Calculated properties

Task: estimate the DFT-r2SCAN result for Ag2GaBO4 (I-4).
Answer: unit-cell parameter a 4.894 Å and length of lattice vector c 7.508 Å

Task: estimate the DFT-PBEsol result for the Cu2O(1 0 1) surface (P4_32_12, #96) (10.5 Å thick film) (remark: doubtful: the cells may differ in a second way, such as a distortion that only some of them made, so their differences needn't come from the stated change).
Answer: surface energy σ 0.15 J m-2